{"compound": "Mg2Cd2SeS3", "space_group": "R-3m", "method": "r2SCAN+rVV10", "total magnetic moment per atom [Bohr magnetons per atom]": 0.00}
{"compound": "C3S2Cl4", "space_group": "Cmcm", "method": "r2SCAN+rVV10", "total magnetic moment per atom [Bohr magnetons per atom]": 0.00}